LiCr2IO6 (space group #146) was studied in r²SCAN, where its formation energy from the elements equals -1.6 eV per atom.